First-principles data

Calculations on a neutral Va_S center (6-fold site) in Sn₂BaCs₂S₄ (space group C2/m, #12) (vs. pure elements, 27 atoms/cell) with PET-OMAD-S (machine-learned potential) yield a formation energy E_f of 2.17 eV.

Calculations on a neutral Pd vacancy (next to 2 Au and 10 Pd) in Pd8Au (space group I4/mmm) (27-atom cell, Au-rich) with BEEF-vdW (remark: doubtful: it includes the strain energy of another functional's geometry) yield a formation energy E_f of 0.89 eV.

With DFT (PBEsol), we obtain for a neutral Va_Mg center in VMgSiO₅ (space group Cc, #9) (vs. pure elements, 32 atoms/cell) a formation energy E_f of 3.86 eV.

With HSE06+D3(BJ), we obtain for a neutral Pt-on-Zr antisite in Zr2PtS6 (space group P-3m1) (36-atom cell, from the pure elements) (remark: doubtful: it includes the strain energy of another functional's geometry) a formation energy E_f of 5.18 eV.

With vdW-DF-cx, we obtain for a neutral Va_La center in PtLaMgGe₂ (space group I4̄m2, #119) (vs. pure elements, 25 atoms/cell) (remark: doubtful: it includes the strain energy of another functional's geometry) a formation energy E_f of 4.60 eV.

Calculations on a neutral Oᵢ center in MnIrO₄ (space group I4₁md, #109) (vs. pure elements, 24 atoms/cell) with r2SCAN+rVV10 yield a formation energy E_f of 3.01 eV.

With SevenNet-l3i5 (machine-learned potential), we obtain for a neutral Va_O center in TaLaCa₂O₆ (space group R3̄, #148) (vs. pure elements, 30 atoms/cell) a formation energy E_f of 6.53 eV.

Calculations on a neutral Va_Te center in Hg₂TeBr₃ (space group P2₁/c, #14) (vs. pure elements, 24 atoms/cell) with N12 (remark: doubtful: it includes the strain energy of another functional's geometry) yield a formation energy E_f of 0.95 eV.

Calculations on a neutral Mo vacancy in Nb2MoRu9 (space group P4/mmm) (48-atom cell, from the pure elements) with r2SCAN+D3(BJ) yield a formation energy E_f of 3.64 eV.

Calculations on a neutral Al vacancy in UAl3 (space group Pm-3m) (32-atom cell, U-rich) with DFT (LDA) (remark: doubtful: it includes the strain energy of another functional's geometry) yield a formation energy E_f of 2.38 eV.

Calculations on a neutral Va_In center (site 2 of 4) in In₉Y₂Ca (space group P4/mmm, #123) (vs. pure elements, 24 atoms/cell) with DFT (LDA) (remark: doubtful: it includes the strain energy of another functional's geometry) yield a formation energy E_f of 1.41 eV.

With DFT (r2SCAN), we obtain for a neutral Fe_Co center (site 1 of 2) in Co₆FeGe (space group P6̄m2, #187) (vs. pure elements, 24 atoms/cell) (remark: doubtful: the cells may differ in a second way, such as a distortion that only some of them made, so their differences needn't come from the stated change) a formation energy E_f of -0.17 eV.

Calculations on a neutral Va_Zn center (next to 4 Se) in Zn₂Cd₂SSe₃ (space group Amm2, #38) (vs. pure elements, 32 atoms/cell) with PET-OMat-S (machine-learned potential) yield a formation energy E_f of 3.11 eV.

Calculations on a neutral Ca vacancy (site 2 of 2) in Ca3MgO4 (space group P4/mmm) (32-atom cell, from the pure elements) with DFT (r2SCAN) yield a formation energy E_f of 9.24 eV.

Calculations on a neutral Zr-on-Nb antisite (site 2 of 2) in ZrNb2N3 (space group R32) (48-atom cell, from the pure elements) with hybrid DFT (HSE06) (remark: doubtful: it includes the strain energy of another functional's geometry) yield a formation energy E_f of -1.10 eV.

Calculations on a neutral La_Sr center (site 2 of 2) in LaSr₂NaS₄ (space group P2/m, #10) (vs. pure elements, 32 atoms/cell) with hybrid DFT (HSE06) (remark: doubtful: it includes the strain energy of another functional's geometry) yield a formation energy E_f of -0.15 eV.

With DFT (r2SCAN), we obtain for a neutral Ta-on-Pt antisite in TaFePt2 (space group I4/mmm) (36-atom cell, from the pure elements) a formation energy E_f of 2.03 eV.

Calculations on a neutral Al_Mn center in Al₂PdMn (space group P4/mmm, #123) (vs. pure elements, 32 atoms/cell) with vdW-DF-cx (remark: doubtful: it includes the strain energy of another functional's geometry) yield a formation energy E_f of 0.45 eV.

With DFT (PBEsol), we obtain for a neutral Hf_Mo center in PdMoHf₂ (space group Fm3̄m, #225) (vs. pure elements, 32 atoms/cell) a formation energy E_f of 1.36 eV.

With PET-MAD-S 1.6 (machine-learned potential), we obtain for a neutral S vacancy (next to 4 In) in In5GaS8 (space group I-4) (28-atom cell, from the pure elements) a formation energy E_f of 1.16 eV.

With rev-vdW-DF2, we obtain for a neutral Hf_Au center in Al₃Au₂RhZrHf₂ (space group Amm2, #38) (vs. pure elements, 36 atoms/cell) (remark: doubtful: it includes the strain energy of another functional's geometry) a formation energy E_f of 3.49 eV.

With optB88-vdW, we obtain for a neutral Va_Ir center in In₃Ir (space group Cmcm, #63) (24-atom supercell, In-rich conditions) (remark: doubtful: it includes the strain energy of another functional's geometry) a formation energy E_f of 0.49 eV.

With vdW-DF2, we obtain for a neutral Pt_Ge center in PtZr₂Ge₂ (space group P4/mbm, #127) (vs. pure elements, 30 atoms/cell) (remark: doubtful: it includes the strain energy of another functional's geometry) a formation energy E_f of -0.77 eV.

With DFT (PBEsol), we obtain for a neutral Va_Mn center in MnTa₃ (space group Pm3̄n, #223) (32-atom supercell, Mn-rich conditions) a formation energy E_f of 3.48 eV.